Calculated properties

According to PET-MAD-S 1.6 (machine-learned potential), Sr2ZnAl6 (C2/m, No. 12) has a VRH shear modulus G of 22.84 GPa, a Hill Young's modulus E_H of 59.55 GPa, a ν_VRH of 0.304, a longitudinal sound speed in the polycrystalline material of 4.862 km/s, a transverse wave speed c_T in a polycrystalline solid of 2.581 km/s and a Debye temperature from elastic constants of 308.0 K.
At the PBEsol level, Mg3HgS2SeTe (Cm) shows a VRH shear modulus G of 14.06 GPa, a Hill Young's modulus E_H of 38.41 GPa, an ω_max(Γ) of the simulation cell of 323.7 1/cm, a formation energy referenced to the Cm phases of Hg4S2SeTe and Mg4S2SeTe of 33.09 meV per atom, a ν_VRH of 0.366 and a longitudinal sound speed in the polycrystalline material of 3.950 km/s.
At the PET-OMat-S+D3(BJ) (machine-learned potential) level, ordered Cd0.25Hg0.25Zn0.5Se (P-42m, No. 111) shows a VRH shear modulus G of 19.54 GPa, a Hill Young's modulus E_H of 52.40 GPa, a single-crystal elastic constant C11 of 68.87 GPa, a single-crystal elastic constant C12 of 46.45 GPa, a single-crystal elastic constant C13 of 47.64 GPa and a single-crystal elastic constant C33 of 72.93 GPa.
According to SevenNet-l3i5 (machine-learned potential), Hf4PdHg (P4/mmm) has a VRH shear modulus G of 20.79 GPa, a Hill Young's modulus E_H of 59.04 GPa, a single-crystal elastic constant C11 of 147.5 GPa, a single-crystal elastic constant C12 of 108.3 GPa, a single-crystal elastic constant C13 of 117.9 GPa and a single-crystal elastic constant C33 of 127.1 GPa.
According to PBEsol, ordered Hg0.25Zn0.75S0.5Te0.5 (P3m1, No. 156) has a VRH shear modulus G of 20.19 GPa, a Hill Young's modulus E_H of 53.93 GPa, a single-crystal elastic constant C11 of 79.31 GPa, a single-crystal elastic constant C12 of 40.61 GPa, a single-crystal elastic constant C13 of 36.10 GPa and a single-crystal elastic constant C33 of 112.0 GPa.
At the PET-OMAD-S (machine-learned potential) level, Ga2Al2As3P (Cmm2) shows a VRH shear modulus G of 37.49 GPa, a Hill Young's modulus E_H of 95.12 GPa, a ν_VRH of 0.269, an empirically estimated Vickers hardness of 5.661 GPa, a longitudinal sound speed in the polycrystalline material of 5.307 km/s and a transverse wave speed c_T in a polycrystalline solid of 2.985 km/s.
According to PET-MAD-S 1.6+D3(BJ) (machine-learned potential), C2HgN2Te2 (P21/c, No. 14) (remark: doubtful: it relaxed to a cell whose proportions differ from the given one's by over 8%) has a VRH shear modulus G of 5.51 GPa, a Hill Young's modulus E_H of 14.65 GPa and a ν_VRH of 0.331.
At the PET-OMAD-S (machine-learned potential) level, Nb2SiC (P63/mmc, No. 194) shows a VRH shear modulus G of 104.5 GPa, a Hill Young's modulus E_H of 266.6 GPa, a single-crystal elastic constant C11 of 286.6 GPa, a single-crystal elastic constant C12 of 126.2 GPa, a single-crystal elastic constant C13 of 163.9 GPa and a single-crystal elastic constant C33 of 310.9 GPa.
At the PET-OMat-S (machine-learned potential) level, Sr2CuZn (R3m, No. 160) shows a VRH shear modulus G of 11.12 GPa, a Hill Young's modulus E_H of 27.98 GPa, a single-crystal elastic constant C11 of 40.85 GPa, a single-crystal elastic constant C12 of 17.43 GPa, a single-crystal elastic constant C13 of 10.29 GPa and a single-crystal elastic constant C33 of 24.10 GPa.
According to MACE-MPA-0 (machine-learned potential), TaVGa (Imma, No. 74) has a VRH shear modulus G of 82.71 GPa, a Hill Young's modulus E_H of 213.9 GPa, a ν_VRH of 0.293, a longitudinal sound speed in the polycrystalline material of 5.089 km/s, a transverse wave speed c_T in a polycrystalline solid of 2.755 km/s and a Debye temperature from elastic constants of 368.5 K.
At the PET-MAD-S 1.6+D3(BJ) (machine-learned potential) level, Li2MgZnN2 (R3m) shows a VRH shear modulus G of 102.7 GPa, a Hill Young's modulus E_H of 237.6 GPa, a single-crystal elastic constant C11 of 249.5 GPa, a single-crystal elastic constant C12 of 41.76 GPa, a single-crystal elastic constant C13 of 57.71 GPa and a single-crystal elastic constant C33 of 224.7 GPa.
According to PET-OMAD-S (machine-learned potential), Y3AlN (Pm-3m, No. 221) has a VRH shear modulus G of 68.57 GPa, a Hill Young's modulus E_H of 163.4 GPa, a single-crystal elastic constant C11 of 178.7 GPa, a single-crystal elastic constant C12 of 43.19 GPa, a single-crystal elastic constant C44 of 69.12 GPa and a ν_VRH of 0.192.
At the PET-OMAD-S (machine-learned potential) level, LaTeF (P4/nmm, No. 129) shows a VRH shear modulus G of 27.05 GPa, a Hill Young's modulus E_H of 69.44 GPa, a single-crystal elastic constant C11 of 64.33 GPa, a single-crystal elastic constant C12 of 45.99 GPa, a single-crystal elastic constant C13 of 46.41 GPa and a single-crystal elastic constant C33 of 77.68 GPa.
According to PET-OMat-S+D3(BJ) (machine-learned potential), ordered In0.125Ga0.875Sb (R3m, No. 160) has a VRH shear modulus G of 26.93 GPa, a Hill Young's modulus E_H of 67.90 GPa, a single-crystal elastic constant C11 of 87.09 GPa, a single-crystal elastic constant C12 of 29.29 GPa, a single-crystal elastic constant C13 of 24.12 GPa and a single-crystal elastic constant C33 of 96.28 GPa.
At the PBEsol level, Y3GaAl2N6 (P3m1, No. 156) shows a VRH shear modulus G of 41.13 GPa, a Hill Young's modulus E_H of 112.2 GPa, a single-crystal elastic constant C11 of 200.1 GPa, a single-crystal elastic constant C12 of 90.74 GPa and a single-crystal elastic constant C13 of 109.8 GPa.
At the PET-OMAD-S (machine-learned potential) level, TiVGe (Pmmn, No. 59) (remark: doubtful: it relaxed to a cell whose proportions differ from the given one's by over 8%) shows a VRH shear modulus G of 58.57 GPa, a Hill Young's modulus E_H of 155.5 GPa, a ν_VRH of 0.327, a longitudinal sound speed in the polycrystalline material of 5.930 km/s, a transverse wave speed c_T in a polycrystalline solid of 3.006 km/s and a Debye temperature from elastic constants of 410.1 K.
At the MACE-MPA-0 (machine-learned potential) level, ordered Hg0.25Zn0.75Se0.5Te0.5 (R3m, No. 160) shows a VRH shear modulus G of 18.25 GPa, a Hill Young's modulus E_H of 48.15 GPa, a single-crystal elastic constant C11 of 72.10 GPa, a single-crystal elastic constant C12 of 31.54 GPa, a single-crystal elastic constant C13 of 26.99 GPa and a single-crystal elastic constant C33 of 85.14 GPa.
According to PET-OMat-S (machine-learned potential), WTi3N4 (Cmm2, No. 35) has a VRH shear modulus G of 218.5 GPa, a Hill Young's modulus E_H of 525.1 GPa, a ν_VRH of 0.202, a longitudinal sound speed in the polycrystalline material of 8.492 km/s, a transverse wave speed c_T in a polycrystalline solid of 5.191 km/s and a Debye temperature from elastic constants of 796.9 K.
At the PBEsol level, YGaF6 (Fm-3m) shows a VRH shear modulus G of 39.22 GPa, a Hill Young's modulus E_H of 103.4 GPa, a single-crystal elastic constant C11 of 238.3 GPa, a single-crystal elastic constant C12 of 23.17 GPa and a single-crystal elastic constant C44 of 16.79 GPa.
According to PET-OMAD-S (machine-learned potential), In2Ga4SbP5 (Cm) has a VRH shear modulus G of 33.12 GPa, a Hill Young's modulus E_H of 85.24 GPa, an ω_max(Γ) of the simulation cell of 363.5 1/cm, a formation energy referenced to the Cmc21 phases of InGa2P3 and InGa2Sb3 of 31.89 meV per atom, a ν_VRH of 0.287 and an empirically estimated Vickers hardness of 5.001 GPa.
According to LDA, Ca2AgSb (Fm-3m) has a VRH shear modulus G of 29.21 GPa, a Hill Young's modulus E_H of 73.40 GPa, a single-crystal elastic constant C11 of 86.37 GPa, a single-crystal elastic constant C12 of 32.23 GPa, a single-crystal elastic constant C44 of 30.73 GPa and a ν_VRH of 0.257.
At the MACE-MPA-0+D3(BJ) (machine-learned potential) level, ordered SrZn0.5Cd0.5OTe (Cm, No. 8) shows a VRH shear modulus G of 22.31 GPa, a Hill Young's modulus E_H of 57.21 GPa, an ω_max(Γ) of the simulation cell of 472.8 1/cm, a formation energy referenced to the Cmc21 phases of SrZnOTe and SrCdOTe of -7.777 meV per atom, a ν_VRH of 0.282 and a longitudinal sound speed in the polycrystalline material of 3.668 km/s.
At the LDA level, KLiZrF6 (P312, No. 149) shows a VRH shear modulus G of 14.21 GPa, a Hill Young's modulus E_H of 37.40 GPa, a single-crystal elastic constant C11 of 61.69 GPa, a single-crystal elastic constant C12 of 31.29 GPa and a single-crystal elastic constant C13 of 24.52 GPa.
According to PET-OMAD-S (machine-learned potential), ordered Nb0.5Ta0.5C (P4mm, No. 99) has a VRH shear modulus G of 148.4 GPa, a Hill Young's modulus E_H of 380.8 GPa, a single-crystal elastic constant C11 of 477.1 GPa, a single-crystal elastic constant C12 of 263.7 GPa, a single-crystal elastic constant C13 of 139.3 GPa and a single-crystal elastic constant C33 of 590.6 GPa.
At the Stillinger-Weber (force field) level, ordered Hg0.5Zn0.5Se0.5Te0.5 (Cc, No. 9) shows a VRH shear modulus G of 21.45 GPa, a Hill Young's modulus E_H of 57.06 GPa, a ν_VRH of 0.330, a longitudinal sound speed in the polycrystalline material of 3.477 km/s, a transverse wave speed c_T in a polycrystalline solid of 1.751 km/s and a Debye temperature from elastic constants of 192.4 K.
According to PET-MAD-S 1.6 (machine-learned potential), TiAlTa2C4 (P2/m, No. 10) has a VRH shear modulus G of 180.2 GPa, a Hill Young's modulus E_H of 442.6 GPa, a ν_VRH of 0.228, a longitudinal sound speed in the polycrystalline material of 7.322 km/s, a transverse wave speed c_T in a polycrystalline solid of 4.347 km/s and a Debye temperature from elastic constants of 653.4 K.
At the PET-OMAD-S (machine-learned potential) level, MgCd2S3 (Immm, No. 71) shows a VRH shear modulus G of 40.12 GPa, a Hill Young's modulus E_H of 102.9 GPa, a ν_VRH of 0.282, a longitudinal sound speed in the polycrystalline material of 5.128 km/s, a transverse wave speed c_T in a polycrystalline solid of 2.825 km/s and a Debye temperature from elastic constants of 351.2 K.
According to MACE-MPA-0 (machine-learned potential), Cd2HgBe2S5 (R3m, No. 160) has a VRH shear modulus G of 18.92 GPa, a Hill Young's modulus E_H of 51.31 GPa, a single-crystal elastic constant C11 of 75.42 GPa, a single-crystal elastic constant C12 of 44.83 GPa, a single-crystal elastic constant C13 of 41.34 GPa and a single-crystal elastic constant C33 of 148.7 GPa.
At the MACE-MPA-0+D3(BJ) (machine-learned potential) level, ordered Sr0.5Ca0.5ScPO (Pm, No. 6) (remark: doubtful: it relaxed to a cell whose proportions differ from the given one's by over 8%) shows a VRH shear modulus G of 17.10 GPa, a Hill Young's modulus E_H of 47.26 GPa, an ω_max(Γ) of the simulation cell of 498.5 1/cm, a formation energy referenced to the Pmc21 phases of SrScPO and CaScPO of 26.98 meV per atom, a ν_VRH of 0.382 and a longitudinal sound speed in the polycrystalline material of 5.474 km/s.
According to PET-MAD-S 1.6 (machine-learned potential), Ba3Ca2As4 (C2/m, No. 12) has a VRH shear modulus G of 20.14 GPa, a Hill Young's modulus E_H of 50.38 GPa, a ν_VRH of 0.251, a longitudinal sound speed in the polycrystalline material of 3.696 km/s, a transverse wave speed c_T in a polycrystalline solid of 2.131 km/s and a Debye temperature from elastic constants of 219.7 K.
According to PBEsol, RbLiMoO4 (I-4) has a VRH shear modulus G of 10.72 GPa, a Hill Young's modulus E_H of 27.46 GPa, a single-crystal elastic constant C11 of 48.60 GPa, a single-crystal elastic constant C12 of 12.48 GPa and a single-crystal elastic constant C13 of 13.34 GPa.
At the EAM (force field) level, Ta2Fe2MoNi (C2/m, No. 12) shows a VRH shear modulus G of 79.88 GPa, a Hill Young's modulus E_H of 211.7 GPa, an ω_max(Γ) of the simulation cell of 404.0 1/cm, a formation energy referenced to the R-3m phases of Ta2Fe3Ni and Ta2Mo3Ni of 5.985 meV per atom, a ν_VRH of 0.325 and a longitudinal sound speed in the polycrystalline material of 4.987 km/s.